When an In atom (neighbours O at 2.03, 2.11 and 2.18 Å; H at 1.77 Å; nearest metal In at 3.06 Å; 1.77 Å from the defect) at an O vacancy holding one H (charge 0; as H on metal; the missing O was bonded to 3 In; nearest metals In at 2.1 Å, In at 2.1 Å, In at 2.2 Å, Zn at 2.9 Å and Ga at 3.5 Å) in amorphous InGaZnO4 (cooled at 3 K/ps) is calculated with LAK on r2SCAN geometries (remark: not checked against measurements; a learned potential made the glass; it may ionize in a larger cell; the isotropic part lacks core polarization; this form is never the stable one in HSE06), the Fermi contact term for ¹¹⁵In is 387 MHz, the smallest-magnitude principal value of the ¹¹⁵In hyperfine tensor is 348 MHz, the principal ¹¹⁵In hyperfine coupling constant of intermediate magnitude is 351 MHz and the strongest principal hyperfine coupling to the indium-115 nucleus is 462 MHz.